* Au2 Ba3 In3 (Cmcm): DFT-r2SCAN wavelength (dip in reflectance) 510 nm, reflectance (dip in reflectance) 43 %